## trigonal ordered Ge0.5Si0.5O2 in P3_121, No. 152, mobile electrons
r²SCAN + SOC results
maximum PF/τ at 300 K: 2.9 ×10¹⁰ W/(m K² s)
maximum PF/τ at 600 K: 8.1 ×10¹⁰ W/(m K² s)
maximum PF/τ at 900 K: 14 ×10¹⁰ W/(m K² s)

## Ag2AuPS4 in Fmm2, electrons
r²SCAN + SOC results
maximum S²σ/τ at 300 K for abs(S) ≥ 100 μV/K: 2.8 ×10¹⁰ W/(m K² s)
maximum S²σ/τ at 600 K for abs(S) ≥ 100 μV/K: 31 ×10¹⁰ W/(m K² s)

## chalcopyrite CdSiAs2 in I-42d, holes
HSE06 + SOC results
maximum PF/τ at 300 K: 11 ×10¹⁰ W/(m K² s)
maximum PF/τ at 600 K: 35 ×10¹⁰ W/(m K² s)
maximum PF/τ at 900 K: 55 ×10¹⁰ W/(m K² s)

## cubic K2Sn2O3, p-type carriers
HSE06 + SOC results
maximum PF/τ at 300 K: 2.0 ×10¹⁰ W/(m K² s)
maximum PF/τ at 600 K: 5.5 ×10¹⁰ W/(m K² s)
maximum PF/τ at 900 K: 9.9 ×10¹⁰ W/(m K² s)

## tetragonal ordered Cd0.5Zn0.5Te in I-42d, No. 122, mobile electrons
r²SCAN + SOC results
maximum S²σ/τ at 900 K for abs(S) ≥ 100 μV/K: 6.2 ×10¹⁰ W/(m K² s)

## orthorhombic Ba3Se2S in Immm, No. 71, mobile electrons
r²SCAN + SOC results
maximum PF/τ at 300 K: 10 ×10¹⁰ W/(m K² s)
maximum PF/τ at 600 K: 28 ×10¹⁰ W/(m K² s)
maximum PF/τ at 900 K: 49 ×10¹⁰ W/(m K² s)

## tetragonal Ag2CuTaTe4 in P-42m, No. 111, p-type carriers
HSE06 + SOC results
maximum S²σ/τ at 300 K for abs(S) ≥ 100 μV/K: 5.2 ×10¹⁰ W/(m K² s)

## monoclinic Mg2HfO4 in C2/m, No. 12, p-type carriers
r²SCAN + SOC results
maximum PF/τ at 300 K: 9.3 ×10¹⁰ W/(m K² s)
maximum PF/τ at 600 K: 34 ×10¹⁰ W/(m K² s)
maximum PF/τ at 900 K: 54 ×10¹⁰ W/(m K² s)